Simulation summary

Task: estimate the transition-state theory on rev-vdW-DF2//r2SCAN+rVV10 (no better than guessing on published processes) result for the initial uptake of tetrakis(ethylmethylamido)hafnium after the inhibitor pyridine (100 Pa; a full layer wherever it stays) on bare Cu(111) versus amorphous SiO2 with 4.1 OH per nm² (precursor at 10 Pa) (remark: this method missed its lab check on sticking probabilities; first steps on ideal surfaces, not a film's selectivity; one patch of a glass that a learned potential made; the slab has a lower form; this approach missed its lab check on selectivity; uptake on Cu(111) is rough; uptake on SiO2 may be too high).
Answer: log10 of the uptake rate on Cu(111) over that on SiO2 (150 °C) 0.0, log10 of the uptake rate on Cu(111) over that on SiO2 (250 °C) -0.4 and log10 of the uptake rate on Cu(111) over that on SiO2 (350 °C) -1.5